Sulfur-site bromine (next to 2 Ba, 3 K and 1 Th) in Ba1 K2 S4 Th1 in P2/m, no. 10 (1-in-16 replacement) was studied in GGA-PBEsol, where its substitution energy E_sub equals 0.49 eV.